At the DFT (PBEsol) level, AgGe$_2$Pt$_7$ (No. 8) shows a formation energy of -0.18 eV/atom. At the LAK level, PdSi (Cmcm) (remark: doubtful: it includes the strain energy of another functional's geometry) shows a formation energy of -0.16 eV/atom. In experiments on PdSi (Pnma), the formation enthalpy is -54 kJ/mol, or -0.28 eV/atom. At the MACE-MPA-0 (machine-learned potential) level, Ag2Ga2SeTe3 (C2) shows a formation energy of -0.35 eV/atom. According to hybrid DFT (HSE06), Ga$_3$SiSr (No. 107) has a formation energy of -0.33 eV/atom. At the DFT (PBEsol) level, Au$_2$InPt (No. 139) shows a formation energy of -0.18 eV/atom. At the hybrid DFT (HSE06) level, ordered Sr$_{0.5}$Ca$_{0.5}$Ga (No. 38) (remark: doubtful: it includes the strain energy of another functional's geometry) shows a formation energy of -0.42 eV/atom. At the r²SCAN+SOC level, Al$_2$CuGaLa (No. 107) shows a formation energy of -0.60 eV/atom. According to DFT (PBEsol), ordered Ta$_{0.75}$Nb$_{0.25}$CoSi (No. 215) has a formation energy of -0.69 eV/atom.